DFT results

Calculations on the initial uptake of dichlorobis(cyclopentadienyl)hafnium with no inhibitor on (100)-oriented Si substrate (2×1, every dimer atom bonded to one H) relative to an amorphous SiO2 substrate (4.1 OH/nm²) (partial pressure of the precursor: 10 Pa) with transition-state theory on ωB97M-V//r²SCAN+rVV10 (no better than guessing on published processes) (remark: r2SCAN+rVV10 missed its lab check on sticking probabilities; first steps on ideal surfaces, not a film's selectivity; one patch of a glass that a learned potential made; the limits are for a further step that takes 1 s or no time; the reference surface relaxed to a lower form; the slab has a lower form; this approach missed its lab check on selectivity; uptake on SiO2 may be too low) yield a lower limit of log10 of the uptake rate on H-terminated Si over that on SiO2 (150 °C) of -26.5, a lower limit of log10 of the uptake rate on H-terminated Si over that on SiO2 (250 °C) of -19.3, a lower limit of log10 of the uptake rate on H-terminated Si over that on SiO2 (350 °C) of -16.0, a upper limit of log10 of the uptake rate on H-terminated Si over that on SiO2 (150 °C) of -12.3, a upper limit of log10 of the uptake rate on H-terminated Si over that on SiO2 (250 °C) of -9.6 and a upper limit of log10 of the uptake rate on H-terminated Si over that on SiO2 (350 °C) of -7.8.